Calculated properties

## gaseous MgCp(OtBu), name: (tert-butoxo)(cyclopentadienyl)magnesium
binary-encounter-Bethe (BEB) theory on Hartree-Fock orbitals with an ωB97M-V threshold results
remark: not checked against measurements
⟨σ$_{ion}$ v⟩ for Maxwellian electrons at kT_e = 2 eV: 9.6e-16 m³/s
⟨σ$_{ion}$ v⟩ for Maxwellian electrons at kT_e = 3 eV: 6.5e-15 m³/s
⟨σ$_{ion}$ v⟩ for Maxwellian electrons at kT_e = 5 eV: 3.7e-14 m³/s
⟨σ$_{ion}$ v⟩ for Maxwellian electrons at kT_e = 10 eV: 1.8e-13 m³/s

## gaseous Ti(OMe)3(SMe), name: (methanethiolato)trimethoxotitanium
binary-encounter-Bethe (BEB) theory on G0W0 levels//ωB97X-D3(BJ) results
remark: not checked against measurements
⟨σ$_{ion}$ v⟩ for Maxwellian electrons at kT_e = 2 eV: 8.6e-16 m³/s
⟨σ$_{ion}$ v⟩ for Maxwellian electrons at kT_e = 3 eV: 6.2e-15 m³/s
⟨σ$_{ion}$ v⟩ for Maxwellian electrons at kT_e = 5 eV: 3.7e-14 m³/s
⟨σ$_{ion}$ v⟩ for Maxwellian electrons at kT_e = 10 eV: 1.8e-13 m³/s

## gaseous Ru(CO)2(PF3), name: dicarbonyl(trifluorophosphine)ruthenium
binary-encounter-Bethe (BEB) theory on G0W0 levels//ωB97X-D3(BJ) results
remark: not checked against measurements
⟨σ$_{ion}$ v⟩ for Maxwellian electrons at kT_e = 2 eV: 7.8e-16 m³/s
⟨σ$_{ion}$ v⟩ for Maxwellian electrons at kT_e = 3 eV: 4.7e-15 m³/s
⟨σ$_{ion}$ v⟩ for Maxwellian electrons at kT_e = 5 eV: 2.5e-14 m³/s
⟨σ$_{ion}$ v⟩ for Maxwellian electrons at kT_e = 10 eV: 1.2e-13 m³/s

## gaseous SnI2, name: tin diiodide
binary-encounter-Bethe (BEB) theory on G0W0 levels//ωB97X-D3(BJ) results
remark: not checked against measurements
⟨σ$_{ion}$ v⟩ for Maxwellian electrons at kT_e = 2 eV: 1.2e-15 m³/s
⟨σ$_{ion}$ v⟩ for Maxwellian electrons at kT_e = 3 eV: 7.7e-15 m³/s
⟨σ$_{ion}$ v⟩ for Maxwellian electrons at kT_e = 5 eV: 4e-14 m³/s
⟨σ$_{ion}$ v⟩ for Maxwellian electrons at kT_e = 10 eV: 1.6e-13 m³/s

## gaseous BH(OMe), name: hydrido(methoxo)boron
binary-encounter-Bethe (BEB) theory on G0W0 levels//ωB97X-D3(BJ) results
remark: not checked against measurements
⟨σ$_{ion}$ v⟩ for Maxwellian electrons at kT_e = 2 eV: 2.6e-16 m³/s
⟨σ$_{ion}$ v⟩ for Maxwellian electrons at kT_e = 3 eV: 1.6e-15 m³/s
⟨σ$_{ion}$ v⟩ for Maxwellian electrons at kT_e = 5 eV: 9.3e-15 m³/s
⟨σ$_{ion}$ v⟩ for Maxwellian electrons at kT_e = 10 eV: 4.7e-14 m³/s

## gaseous AlMe2(NHtBu), name: (tert-butylamido)dimethylaluminium
binary-encounter-Bethe (BEB) theory on G0W0 levels//ωB97X-D3(BJ) results
remark: not checked against measurements
⟨σ$_{ion}$ v⟩ for Maxwellian electrons at kT_e = 2 eV: 5.9e-16 m³/s
⟨σ$_{ion}$ v⟩ for Maxwellian electrons at kT_e = 3 eV: 4.8e-15 m³/s
⟨σ$_{ion}$ v⟩ for Maxwellian electrons at kT_e = 5 eV: 3.2e-14 m³/s
⟨σ$_{ion}$ v⟩ for Maxwellian electrons at kT_e = 10 eV: 1.7e-13 m³/s

## gaseous Si(vinyl)F3, name: trifluoro(vinyl)silane
binary-encounter-Bethe (BEB) theory on G0W0 levels//ωB97X-D3(BJ) results
remark: not checked against measurements
⟨σ$_{ion}$ v⟩ for Maxwellian electrons at kT_e = 2 eV: 7.6e-17 m³/s
⟨σ$_{ion}$ v⟩ for Maxwellian electrons at kT_e = 3 eV: 8.6e-16 m³/s
⟨σ$_{ion}$ v⟩ for Maxwellian electrons at kT_e = 5 eV: 7.7e-15 m³/s
⟨σ$_{ion}$ v⟩ for Maxwellian electrons at kT_e = 10 eV: 5.2e-14 m³/s

## gaseous Se(OH)2, name: dihydroxoselenium
binary-encounter-Bethe (BEB) theory on G0W0 levels//ωB97X-D3(BJ) results
remark: not checked against measurements
⟨σ$_{ion}$ v⟩ for Maxwellian electrons at kT_e = 2 eV: 2.7e-16 m³/s
⟨σ$_{ion}$ v⟩ for Maxwellian electrons at kT_e = 3 eV: 1.9e-15 m³/s
⟨σ$_{ion}$ v⟩ for Maxwellian electrons at kT_e = 5 eV: 1.1e-14 m³/s
⟨σ$_{ion}$ v⟩ for Maxwellian electrons at kT_e = 10 eV: 5.6e-14 m³/s